Simulation summary

Ni2GeSi (space group P21, #4) was studied in PET-OMat-S (machine-learned potential), where its energy of formation equals -0.26 eV per atom.
beta-brass (CuZn) (space group Pm-3m) was studied in PET-OMAD-S (machine-learned potential), where its energy of formation equals -0.11 eV per atom. When CuZn (Pm-3m) is measured, the formation enthalpy is -23.45 kJ/mol (β′, 298 K).